Computed values

Formula & Theory & Remark & Result & experiment \\
\hline
fcc Pt(100) on top of tetragonal Cu$_{2}$HgGeS$_{4}$(001) & r2SCAN+rVV10 & - & smallest cross-interface atomic separation 2.26 Å; interface dipole 1.13 eV & - \\
Pmmn CuTe(001) on Fm-3m KBr(100) & r2SCAN+rVV10 & this method failed a lab check: work of separation & work of interfacial separation 0.215 J/m^2 & - \\
tetragonal Ba$_{3}$SiO$_{5}$(001) on top of tetragonal Ba$_{2}$HfS$_{4}$(001) & r2SCAN+rVV10 & - & work of interfacial separation 0.790 J/m^2; smallest cross-interface atomic separation 2.40 Å; interface dipole -1.51 eV & - \\
hexagonal ZnO(11$\bar{2}$0) grown on cubic Si(110), fit 4 & r2SCAN+rVV10 with HSE06 band edges & - & band offset VBM(ZnO) − VBM(Si) -2.30 eV; band offset CBM(ZnO) − CBM(Si) -0.890 eV & the interface of ZnO with Si: valence band offset 3.37 eV (Si's edge is the higher, film, B-doped hydrogenated microcrystalline Si on Al-doped ZnO, corrected for band bending, hard X-ray photoelectron spectroscopy) \\
cubic MgSe(100) grown on rhombohedral Ba$_{2}$NF(10$\bar{1}$4) & r2SCAN+rVV10 with HSE06 band edges & - & band offset VBM(MgSe) − VBM(Ba$_{2}$NF) 0.134 eV; band offset CBM(MgSe) − CBM(Ba$_{2}$NF) 0.832 eV & - \\
hexagonal WS$_{2}$(0001) on top of α-Cr$_{2}$O$_{3}$(0001) & r2SCAN+rVV10 & - & work of interfacial separation 0.519 J/m^2; smallest cross-interface atomic separation 2.62 Å; interface dipole 0.116 eV & - \\
cubic SrN$_{2}$O$_{6}$(100) contacted by B$_{27}$-TiB(101) & r2SCAN+rVV10 with HSE06 band edges & this method failed a lab check: a barrier's change between two metals on one substrate & n-type Schottky barrier 0.664 eV; p-type Schottky barrier 5.12 eV & - \\
trigonal TiSe$_{2}$(0001) on top of tetragonal InGaAs$_{2}$(100) [zincblende (110)] & r2SCAN+rVV10 & this method failed a lab check: work of separation & work of interfacial separation 0.279 J/m^2 & - \\